- the reaction cyclo[C(O)CH2CHCHCHCHCH2CH]* + O* → cyclo[C(O)CH2CHCHCHCHCHCH]* + OH* on Cu(111): harmonic transition-state theory on optB88-vdW//rev-vdW-DF2 (remark: the same calculation in rev-vdW-DF2 missed its lab check on barriers) log10 of the forward rate constant in s⁻¹ (200 °C, per site at unit coverages) 9.6, log10 of the forward rate constant in s⁻¹ (300 °C, per site at unit coverages) 10.2, log10 of the forward rate constant in s⁻¹ (400 °C, per site at unit coverages) 10.6, log10 of the backward rate constant in s⁻¹ (300 °C, per site at unit coverages) 5.2
- surface reaction CH3CH2CH2CH3_ads → CH3CH2CH2CH2_ads + H_ads on single-crystal W(110): harmonic transition-state theory on rev-vdW-DF2 (remark: this method missed its lab check on barriers) log10 of the forward rate constant in s⁻¹ (200 °C) 6.7, log10 of the forward rate constant in s⁻¹ (300 °C) 7.6, log10 of the forward rate constant in s⁻¹ (400 °C) 8.3, log10 of the backward rate constant in s⁻¹ (300 °C, per site at unit coverages) 0.7, log10 of the reaction probability per collision from the gas (300 °C) -4.0
- reaction Ru(tmm)* → Ru(CH2C(CH)CH2)* + H* on Al-terminated RuAl(100), tmm: trimethylenemethane: harmonic transition-state theory on r2SCAN+rVV10//rev-vdW-DF2 (remark: the same calculation in rev-vdW-DF2 missed its lab check on barriers; the barrier may be too low, as DFT didn't follow the whole path) log10 of the forward rate constant in s⁻¹ (200 °C) -5.2, log10 of the forward rate constant in s⁻¹ (300 °C) -2.1, log10 of the forward rate constant in s⁻¹ (400 °C) 0.1, log10 of the backward rate constant in s⁻¹ (300 °C, per site at unit coverages) 6.9
- reaction Al(CH3CH(CH3)O)(N(CH3)2)* → Al(N(CH3)2)* + CH3CH(CH3)O* on Al-terminated Al3Ti(110): harmonic transition-state theory on RPBE//rev-vdW-DF2 log10 of the forward rate constant in s⁻¹ (200 °C) 1.4, log10 of the forward rate constant in s⁻¹ (300 °C) 3.4, log10 of the forward rate constant in s⁻¹ (400 °C) 4.8, log10 of the backward rate constant in s⁻¹ (300 °C, per site at unit coverages) 9.1
- surface reaction SiH(CH3)3_ads → Si(CH3)3_ads + H_ads on single-crystal Co(0001): harmonic transition-state theory on rev-vdW-DF2 (remark: this method missed its lab check on barriers; the path may rise further; it probably has a faster way to split; only an estimate, as no saddle converged) log10 of the forward rate constant in s⁻¹ (200 °C) 7.9, log10 of the forward rate constant in s⁻¹ (300 °C) 8.6, log10 of the forward rate constant in s⁻¹ (400 °C) 9.0, log10 of the backward rate constant in s⁻¹ (300 °C, per site at unit coverages) 0.6, log10 of the reaction probability per collision from the gas (300 °C) -3.3
- surface reaction CH3CNCH3_ads → CH3NCCH2_ads + H_ads on single-crystal Ru(10-11): harmonic transition-state theory on RPBE//rev-vdW-DF2 log10 of the forward rate constant in s⁻¹ (200 °C) 8.4, log10 of the forward rate constant in s⁻¹ (300 °C) 9.2, log10 of the forward rate constant in s⁻¹ (400 °C) 9.7, log10 of the backward rate constant in s⁻¹ (300 °C, per site at unit coverages) 7.3
- N2H4* → NH2NH* + H* on Rh(111) precovered with 3.0 CH2CHCH2/nm², supercell area of 1.01 nm²: harmonic transition-state theory on RPBE//rev-vdW-DF2 log10 of the forward rate constant in s⁻¹ (200 °C) 4.3, log10 of the forward rate constant in s⁻¹ (300 °C) 5.6, log10 of the forward rate constant in s⁻¹ (400 °C) 6.6, log10 of the backward rate constant in s⁻¹ (300 °C, per site at unit coverages) 4.8
- elementary step Ta(CH3O)2(NH3)(ad) → Ta(CH3O)(NH3)(ad) + CH3O(ad) on ε-TaN(10-11) terminated by N atoms: harmonic transition-state theory on RPBE//rev-vdW-DF2 log10 of the forward rate constant in s⁻¹ (200 °C) 4.6, log10 of the forward rate constant in s⁻¹ (300 °C) 6.2, log10 of the forward rate constant in s⁻¹ (400 °C) 7.3, log10 of the backward rate constant in s⁻¹ (300 °C, per site at unit coverages) 3.8